{"formula": "AlGaCuHf", "sg": "Pmmm, orthorhombic", "xc": "PET-OMAD-S (machine-learned potential)", "bulk modulus K [GPa]": 113}
{"formula": "KNa2InCl6", "sg": "R-3", "xc": "PET-OMAD-S+D3(BJ) (machine-learned potential)", "bulk modulus K [GPa]": 23}
{"formula": "Zn₂FeZr₃", "sg": "P4/mmm, tetragonal", "xc": "PET-OMat-S (machine-learned potential)", "bulk modulus K [GPa]": 112}
{"formula": "Nb₄Ta₂C₃", "sg": "P3m1, trigonal", "xc": "SevenNet-0 (machine-learned potential)", "bulk modulus K [GPa]": 227}
{"formula": "InLuSi₂O₇", "sg": "C2, monoclinic", "xc": "PET-OMAD-S (machine-learned potential)", "bulk modulus K [GPa]": 142}
{"formula": "ScAgCuIn", "sg": "F-43m", "xc": "PET-MAD-S 1.6 (machine-learned potential)", "bulk modulus K [GPa]": 84}
{"formula": "Cu₂AuAgCa₂Si₄", "sg": "C222, orthorhombic", "xc": "PBEsol", "bulk modulus K [GPa]": 100}
{"formula": "AuPtY₂", "sg": "Fm3̄m, cubic", "xc": "PET-OMAD-S (machine-learned potential)", "bulk modulus K [GPa]": 105}
{"formula": "IrCdRbBr₆", "sg": "P312, trigonal", "xc": "MACE-MPA-0+D3(BJ) (machine-learned potential)", "bulk modulus K [GPa]": 15}
{"formula": "MgAgAs", "sg": "P4/nmm", "xc": "PBEsol", "bulk modulus K [GPa]": 77}
{"formula": "Zn₂Au₂YMg", "sg": "P3̄m1, trigonal", "xc": "PBEsol", "bulk modulus K [GPa]": 94}
{"formula": "InB₃N₄", "sg": "P4̄3m, cubic", "xc": "GFN1-xTB (tight binding)", "bulk modulus K [GPa]": 249}
{"formula": "Al₂GaPt", "sg": "Cmcm, orthorhombic", "xc": "PBEsol", "bulk modulus K [GPa]": 121}
{"formula": "GaIrLaN", "sg": "P4/nmm, tetragonal", "xc": "PET-OMAD-S (machine-learned potential)", "bulk modulus K [GPa]": 130}
{"formula": "CoW₂Ta₂", "sg": "I4/mmm, tetragonal", "xc": "PBEsol", "remark": "not the ground state", "bulk modulus K [GPa]": 248}
{"formula": "InY₂CaS", "sg": "P4/mmm, tetragonal", "xc": "SevenNet-0 (machine-learned potential)", "bulk modulus K [GPa]": 69}
{"formula": "Hg₂Rh₃Sb", "sg": "P3̄m1, trigonal", "xc": "SevenNet-l3i5 (machine-learned potential)", "remark": "doubtful: the cell is unstable against strain in DFT", "bulk modulus K [GPa]": 168}
{"formula": "PbHgAu₂Te₄", "sg": "I4̄2m, tetragonal", "xc": "MACE-MPA-0 (machine-learned potential)", "bulk modulus K [GPa]": 34}
{"formula": "Ni₂Ru₂Mo", "sg": "I4mm, tetragonal", "xc": "PET-OMat-S (machine-learned potential)", "bulk modulus K [GPa]": 236}
{"formula": "Zn₂AgMg", "sg": "I4̄m2, tetragonal", "xc": "PBEsol", "bulk modulus K [GPa]": 79}
{"formula": "Zr3V2Zn", "sg": "P4/mmm", "xc": "HSE06", "remark": "not the ground state; doubtful: it relaxed to a cell whose proportions differ from the given one's by over 8%", "bulk modulus K [GPa]": 113}
{"formula": "InRbO₂", "sg": "R3m, rhombohedral", "xc": "PBEsol", "bulk modulus K [GPa]": 92}
{"formula": "Zn₂Cd₃Se₃Te₂", "sg": "Cm, monoclinic", "xc": "MACE-MPA-0+D3(BJ) (machine-learned potential)", "bulk modulus K [GPa]": 47}
{"formula": "ZnCu₂Cl₄", "sg": "P4̄2m, tetragonal", "xc": "LDA", "bulk modulus K [GPa]": 37}
{"formula": "TiCdTeO₆", "sg": "P312, trigonal", "xc": "PBEsol", "bulk modulus K [GPa]": 123}
{"formula": "Cs4Na3LiSe4", "sg": "I-42m", "xc": "PET-OMAD-S+D3(BJ) (machine-learned potential)", "bulk modulus K [GPa]": 24}
{"formula": "Sc₂Mg₂Si₂O", "sg": "I4/mmm, tetragonal", "xc": "PBEsol", "bulk modulus K [GPa]": 87}
{"formula": "ZnPtRhHf", "sg": "I4̄m2, tetragonal", "xc": "HSE06", "bulk modulus K [GPa]": 197}
{"formula": "Ag₃As₁₁", "sg": "Cm, monoclinic", "xc": "PET-OMat-S (machine-learned potential)", "bulk modulus K [GPa]": 35}
{"formula": "LiAuK₂S₂", "sg": "C2/m, monoclinic", "xc": "PBEsol", "bulk modulus K [GPa]": 17}
{"formula": "Ge₇C", "sg": "Cm, monoclinic", "xc": "PBEsol", "bulk modulus K [GPa]": 79}
{"formula": "Cu2Au2Ag", "sg": "C2/c", "xc": "PBEsol", "bulk modulus K [GPa]": 158}